Formula & Space group & System & Theory & Result \\
\hline
hexagonal Sc$_2$SbBi & No. 194 & at 2 GPa & r2SCAN & a 4.167 Å; length of lattice vector c 13.71 Å; volumetric mass density 6.778 g cm⁻³; avg. NN distance r$_{NN}$ 2.933 Å; d$_{min}$(Bi–first shell) 2.996 Å; first-shell Bi bond distance (max.) 2.996 Å \\
tetragonal Ta$_3$Pd$_2$ & No. 139 & -2% biaxial strain in the (001) plane & r2SCAN & a 3.219 Å; length of lattice vector c 15.92 Å; volumetric mass density 15.21 g cm⁻³; avg. NN distance r$_{NN}$ 2.722 Å; d$_{min}$(Ta–first shell) 2.690 Å; first-shell Ta bond distance (max.) 3.432 Å \\
tetragonal ordered GaP$_{0.2}$As$_{0.8}$ & No. 119 & -1.6% biaxial strain in the (001) plane & HSE06 & a 3.923 Å; length of lattice vector c 28.58 Å; volumetric mass density 5.130 g cm⁻³; avg. NN distance r$_{NN}$ 2.421 Å; d$_{min}$(Ga–first shell) 2.382 Å; first-shell Ga bond distance (max.) 2.439 Å \\
orthorhombic KCuS & No. 62 & - & r2SCAN & a 10.77 Å; b-axis lattice constant 5.243 Å; length of lattice vector c 6.247 Å; volumetric mass density 2.536 g cm⁻³; avg. NN distance r$_{NN}$ 2.479 Å \\